Computed values

LDA on r2SCAN+rVV10 geometries predicts that a freestanding (111)-oriented HfO$_{2}$ thin film 5 cation layers thick, cut from the ferroelectric orthorhombic Pca2_1 phase (polar c axis, NH$_{2}$⁻ groups added to the positive face and H⁺ ions to the negative face, 1 of each per 45 Å² surface cell) (remark: not checked against measurements) has a surface energy (mean of both faces, relative to the crystal and free NH3 at 0 K) of 1.2 J m-2, a relative energy (references: bulk monoclinic P21/c and free NH$_{3}$, 0 K) of 396.3 meV per cation, an E$_{rel}$ of the parent crystal (reference: bulk monoclinic P21/c) of 48.6 meV per cation and an energy of reaction of the pristine film with NH$_{3}$, per charge pair formed on its faces (negative if exothermic) of -2.402 eV.
HSE06 ΔSCF on r2SCAN geometries gives a complex of an interstitial sodium atom and aluminum on a lattice site (Na$_{i}$–Al$_{Si}$) in diamond cubic silicon (charge 0, atom: Al with 4 Si at 2.36 to 2.51 Å and 1 Na at 2.53 Å, part of the defect) (remark: such values missed their lab check, which had only other elements; one k-point can split like atoms by about 0.3 eV) an Al 2p core-level binding energy shift relative to substitutional Al on the Si site in charge state -1 of 0.64 eV.
DFT (r2SCAN) gives an O atom (bonded to 3 Ga and 1 Zn; to 3 Ga without the defect; 3.78 Å from the defect) at interstitial H (charge -1; as a hydroxyl; nearest metals Zn at 2.1 Å, Ga at 2.3 Å, Ga at 2.5 Å, In at 2.9 Å and In at 3.2 Å) in a-InGaZnO$_{4}$ model prepared by cooling at 270 K/ps (remark: not checked against measurements; a learned potential made the glass; metals trap two of the electrons, and in HSE06 such forms are almost never as stable as charge +1; includes a lasting rearrangement of the glass; without the cell's charged background, about 0.2 eV higher per unit of positive charge; with the core hole its sign may differ) an O 1s binding energy shift in the initial-state approximation, relative to the O mean in the pristine film of 0.28 eV and an initial-state ΔBE(O 1s) vs. the same atom without the defect of 0.18 eV.
DFT-PBEsol gives tetragonal P42/nmc ZrO$_{2}$ with Ba and W substituting 6.25% and 6.25% of the cations, respectively (stress-free, Zr$_{28}$Ba$_{2}$W$_{2}$O$_{64}$ SQS supercell, one configuration) (remark: the same calculation in r2SCAN+rVV10 missed its lab check; the tetragonal cell is distorted, and is tetragonal only on average) a direction-averaged clamped-strain static permittivity of 42.7, a minimum principal value of the static relative permittivity tensor at fixed strain of 25.7, a middle eigenvalue of the static dielectric tensor at fixed strain of 46.0 and a greatest principal value of the static relative permittivity tensor at zero strain change of 56.3.
DFT (r2SCAN) predicts that an O atom (bonded to 2 In and 1 Ga; 2.59 Å from the defect) at interstitial H (charge -1; as H on metal; nearest metals Ga at 1.6 Å, Ga at 2.4 Å, Zn at 2.4 Å, Zn at 2.9 Å and In at 3.2 Å) in a-InGaZnO (In:Ga:Zn = 5:1:6) (remark: not checked against measurements; a learned potential made the glass; usually not the lowest form at this charge; without the cell's charged background, about 0.2 eV higher per unit of positive charge; with the core hole its sign may differ) has an O 1s binding energy shift in the initial-state approximation, relative to the O mean in the pristine film of 0.27 eV and an initial-state ΔBE(O 1s) vs. the same atom without the defect of 0.01 eV.
rev-vdW-DF2 gives the reaction Ni(EtCp)2(g) + 2/3 Si3H8(g) → NiSi2(s) + 2 cyclo[C(CCH2)CHCHCHCH](g) + 17/3 H2(g) (remark: this method missed its lab check, putting depositions too far uphill) an E$_{elec}$(products) − E$_{elec}$(reactants) of 3.70 eV, a free energy change of the reaction at 200 °C, 1 bar of each gas of -0.70 eV, a free energy change of the reaction at 300 °C, 1 bar of each gas of -1.43 eV and a free energy change of the reaction at 400 °C, 1 bar of each gas of -2.17 eV.
DFT (r2SCAN) predicts that an In atom (bonded to 6 O; 2.82 Å from the defect) at an O vacancy holding two H (charge +2; as one H on metal and a hydroxyl; the missing O was bonded to 3 In and 1 Zn; nearest metals In at 2.0 Å, Zn at 2.1 Å, In at 2.3 Å, In at 2.7 Å and Ga at 3.1 Å) in a-InGaZnO (In:Ga:Zn = 4:2:3) (remark: not checked against measurements; a learned potential made the glass; without the cell's charged background, about 0.2 eV higher per unit of positive charge; with the core hole its sign may differ) has an In 1s binding energy shift in the initial-state approximation, relative to the In mean in the pristine film of 0.18 eV and an initial-state ΔBE(In 1s) vs. the same atom without the defect of 0.15 eV.
r2SCAN with HSE06 band edges gives gold replacing magnesium (Au$_{Mg}$) in magnesium oxide (#225) (remark: this method missed its lab check on levels) a zero-phonon line for hole capture in charge state -1 of 3.58 eV, a relaxation energy for hole capture in charge state -1 of 1.19 eV, a mean phonon energy E$_{ph}$ for capture of a hole by the -1 charge state of 69 meV, a lower bound on the Huang–Rhys factor S for hole capture in charge state -1 of 17.2, a classical NMP hole-capture barrier (initial charge state -1) of 1.20 eV and a PL band width W(300 K) for hole capture by the -1 state of 0.72 eV.
rev-vdW-DF2 predicts that a bilayer of α-In2Se3 (fourfold side down) on α-In2Se3 (fourfold side up) in AcBbA BcCaB stacking (at -2% biaxial strain, sites lettered from the bottom, anions in capitals) (remark: not checked against measurements; a layer's own planes slip at some shifts, so it may keep its form only by symmetry) has a ΔV (top vacuum − bottom vacuum) of -15.3 mV, an in-plane rigid-layer mode frequency of 11.2 cm⁻¹, an interlayer breathing mode of rigid layers of 20.5 cm⁻¹ and a mean on-site electrostatic potential of the top layer with respect to that of the bottom layer of -15.8 mV.
LAK on r2SCAN geometries predicts that an O atom (bonded to 2 In and 1 Zn; 3.16 Å from the defect) at an O vacancy (charge 0; the missing O was bonded to 4 Zn; nearest metals Zn at 1.7 Å, Zn at 1.8 Å, Zn at 2.0 Å, Zn at 2.1 Å and Zn at 2.8 Å) in a-InGaZnO (In:Ga:Zn = 1:1:4) (remark: such values missed their lab check; a learned potential made the glass) has a ¹⁷O quadrupole coupling constant (C_Q) of 3.14 MHz.
DFT (r2SCAN) gives oxygen vacancy near the a-HfO$_{2}$/a-InGaZnO$_{4}$ interface (6.3 Å into the amorphous InGaZnO4 from interface 1, total charge +2, reaction: H in the O vacancy + H on a nearby anion → the vacancy + H2) (remark: one path at one site in one model; the end was held apart, and is no minimum; the H2 is bound to the site; a doubtful saddle; no saddle lies above both ends; only H's modes are counted; not checked against measurements) a zero-point energy correction to the forward activation energy, with hydrogen of -0.102 eV, a zero-point energy correction to the forward activation energy, with deuterium of -0.072 eV, a ZPVE correction to the reverse reaction barrier with H of 0.000 eV, a zero-point shift of the backward barrier, ²H of 0.000 eV, a zero-point energy contribution to ΔE of reaction, with hydrogen of -0.102 eV and a difference in zero-point energy between products and reactants, with deuterium of -0.072 eV.
r2SCAN+rVV10 gives a Si dangling bond (backed by two Si and one Ge, a model of the Pb1 centre) near the interface of SiO$_{2}$/Si$_{0.75}$Ge$_{0.25}$(001) strained to Si (1.0 Å into the Si0.75Ge0.25 from interface 1, total charge 0, reaction: Si-H + H2O → Si-OH + H2) (remark: one path at one site in one model; not checked against measurements) an initial-state energy relative to the isolated neutral passivated site and gas-phase H$_{2}$O of -0.41 eV and a transition-state energy relative to the isolated neutral passivated site and gas-phase H$_{2}$O of 1.64 eV.
scalar-relativistic CCSD(T) predicts that a free pair of neutral rubidium and iridium atoms (lowest-lying state found, measured from the free-atom dissociation limit) (remark: not checked against measurements; lacks spin-orbit coupling, which matters here) has a V(r = 1.8 Å) of 4.063 eV, a V(r = 2 Å) of 0.976 eV, a V(r = 2.2 Å) of -0.415 eV and a V(r = 2.4 Å) of -1.178 eV.
r2SCAN+rVV10 gives polar orthorhombic (Pca21) ZrO2 with Lu on 18.8% of the cation sites and compensating vacancies on 4.69% of the O sites (stress-free, one quasi-random Zr26Lu6O61 cell, uniform polarization reversal through the tetragonal structure) (remark: not checked against measurements; the polar phase is strongly distorted; the reversed state isn't stable) an E$_{b}$ to reach the tetragonal phase of 3.6 meV per formula unit.
LAK gives α-ThSi2-type strontium disilicide (r2SCAN-optimized geometry) a ⟨v$_{F}$⟩ of 6.69 ×10⁵ m/s.
r2SCAN on r2SCAN+rVV10 geometries predicts that the reaction Si-Si + HF → Si-F + H-Si of one molecule with one Si-Si bond in a-SiC:H with 42 at.% H (modeled as Si$_{40}$C$_{44}$H$_{60}$) (cleaving one typical 2.48 Å bond, attacked Si center with 3 C and 1 Si ligands, leaving Si with 3 C and 1 Si, angles to the bond at the leaving atom 99°, 107° and 110°) (remark: the same calculation in r2SCAN+rVV10 missed its lab check on reaction energies; the glass is a bond-switching model) has a reaction energy relative to the gas-phase molecule and the pristine glass (negative = exothermic) of 0.20 eV.
r2SCAN+rVV10 gives a surface Si atom (bonded to Si and Ge, and to 2 O of the adsorbate; 1.3 Å below the adsorbate-free surface's top heavy atom) beside reacted H2O2 (split into O (on Si), OH (on Si) and H2O (with OH from the slab, with no bond to the surface)) on OH/H-terminated Si$_{0.5}$Ge$_{0.5}$(100) (OH on Si and H on Ge of each dimer, alternating sides along the row) (areal coverage of 0.82 per square nanometer) (remark: one random arrangement of the alloy; other products may be lower) a d(Si–Si) of 2.35 Å, a d(Si–Ge) of 2.46 Å, a shortest Si–O bond length to the adsorbate of 1.64 Å and a d$_{max}$(Si–O) to the adsorbate of 1.65 Å.
r2SCAN+rVV10 gives the reaction Hf(OiPr)4 → C12H27HfO4* + H* (by C-H scission, on the surface's metal atoms; Hf(OiPr)4 = tetraisopropoxohafnium) on bare TiN(100) (1.78 nm² cell) (remark: this method missed its lab check on barriers) an activation energy from the adsorbed state of 1.83 eV and a TS energy relative to separated reactants of -2.27 eV.
ωB97M-V//ωB97X-D3(BJ) gives gaseous AsH(OH) (name: hydrido(hydroxo)arsenic) a proportion of As 4p character in the vertically ionised molecular orbital of 84 %, a proportion of O 2p character in the vertically ionised molecular orbital of 14 % and an RMS radius of the orbital vacated by vertical ionization of 1.6 Å.
optB88-vdW//rev-vdW-DF2 predicts that adsorbed H atom on H-precovered Rh(111), precoverage 12.7 × 10¹⁴ cm⁻² (1.57 nm² surface supercell) (remark: the same calculation in rev-vdW-DF2 missed its lab check on clean surfaces) has a formation energy relative to H$_{2}$(g) of -0.40 eV.
PBE0-D3(BJ)//ωB97X-D3(BJ) predicts that the gas-phase ion-pair formation e⁻ + Ru(PhEt)(cod) → Ru(cod)⁻ + PhEt⁺ + e⁻ (PhEt: ethylbenzene, cod: 1,5-cyclooctadiene) (remark: not checked against measurements) has a thermochemical onset at 0 K of 10.87 eV.
ωB97X-D3(BJ) gives gaseous Hf(NEtMe)4⁻ (doublet, anion of: tetrakis(ethylmethylamido)hafnium (TEMAH)) (remark: more diffuse functions might bind the anion more; the ion is at best metastable) a charge on the Hf atom from Hirshfeld population analysis (HPA) of 0.54 e, a least positive Hirshfeld charge on one ethylmethylamido ligand of -0.40 e, a most positive Hirshfeld charge on one ethylmethylamido ligand of -0.37 e, a Hirshfeld ρ$_{s}$(Hf) of 0.69, a lowest Hirshfeld spin population on one ethylmethylamido ligand of 0.07 and a highest Hirshfeld spin population on one ethylmethylamido ligand of 0.09.
optB88-vdW//rev-vdW-DF2 gives the loss of one H atom from adsorbed CH$_{3}$N(C)CH$_{2}$C to the Ni(111) surface, leaving CH$_{3}$N(C)CHC* and H* (remark: the same calculation in rev-vdW-DF2 missed its lab check) an E$_{a}$ from the adsorbed reactant of 1.00 eV.
RPBE on r2SCAN+rVV10 geometries predicts that one Pb atom on free-standing pristine monolayer 1T-SnS2 (remark: not checked against measurements; may not be converged; the highest hop lies on one face, not in the crossing) has an energy barrier for passing through the monolayer from the landing site of 1.57 eV.
hybrid DFT (HSE06) gives an oxygen self-interstitial (O$_{i}$) in α-aluminum oxide (#167) (N↑ − N↓ equivalent to 1 μB at q = +1 and 0 μB at q = 0) (remark: the carrier changes its orbital on the way; such barriers missed their lab check, and real ones can be far lower) a Marcus barrier for hole capture in charge state 0 of 0.03 eV.
PBE0-D3(BJ) predicts that the gas-phase reaction Si(OH)3 → Si(OH)2 + OH (remark: not checked against measurements) has a ΔH$_{diss}$(298 K) of the bond of 335.6 kJ/mol and a reaction entropy change at 298 K, 1 bar of 135 J/(mol K).
harmonic transition-state theory on r2SCAN+rVV10//rev-vdW-DF2 gives the reaction NbH* → Nb* + H* on Si-terminated NbSi2(10-12) (remark: the same calculation in rev-vdW-DF2 missed its lab check on barriers; the surface itself rearranges) a log₁₀ of the forward rate constant k$_{f}$ (s⁻¹) at 200 °C of 9.0, a log₁₀ of the forward rate constant k$_{f}$ (s⁻¹) at 300 °C of 9.8, a log₁₀ of the forward rate constant k$_{f}$ (s⁻¹) at 400 °C of 10.3 and a base-10 logarithm of the per-site reverse rate constant in s⁻¹ at 300 °C and unit coverages of 6.6.
CCSD(T) with measured sublimation enthalpies gives the reaction Mo(CH2CHCH2)Cp(CO)2(g) + 14/3 O3(g) → Mo(s) + 6 CO2(g) + 4 CO(g) + 5 H2(g) a 298 K reaction enthalpy of -34.77 eV.
DFT (LDA) predicts that wurtzite GaN with Y on 8.33% of the cation sites ((0001) film at +1% biaxial strain, one quasi-random Ga44Y4N48 cell) (remark: the same calculation in r2SCAN+rVV10 missed its lab check) has an ε$_{∞}$,⊥ of 5.98 and an ion-clamped dielectric constant parallel to c of 6.07.
scalar-relativistic PBE0 gives a free pair of neutral vanadium and nickel atoms (lowest electronic state found, head-on collision, vs. center-of-mass energy) (remark: not checked against measurements) a distance of closest approach at 1000 eV of 0.513 Å and a distance of closest approach at 3000 eV of 0.3542 Å.
r2SCAN+rVV10 predicts that interstitial F at the coincidence interface of Si-terminated CoSi2(111) with two sheets of graphene (most stable interstitial site, one solute atom per 1.10 nm², matched at 3:7 surface cells, rotated by 10.9°, graphene strained by 0.1% and 0.1%) (remark: not checked against measurements; an idealized interface, with no sites tried inside the graphene) has a segregation energy relative to an interstitial site in bulk CoSi$_{2}$ (negative = favourable) of -3.92 eV.
r2SCAN-D4//ωB97X-D3(BJ) gives the prereaction complex for the ligand exchange RhF₆(g) + AlCl₃(g) → RhClF₅(g) + AlCl₂F(g) (quartet state) (remark: not checked against measurements) a H$_{rel}$ (298 K, separated reactants as zero) of -174.6 kJ/mol.